Simulation summary

1. Mo2C (P-3m1, #164): DFT (PBEsol) formation energy per atom -0.14 eV/atom [experimental value: Mo2C (hexagonal, P63/mmc): formation enthalpy = -0.159 eV/atom]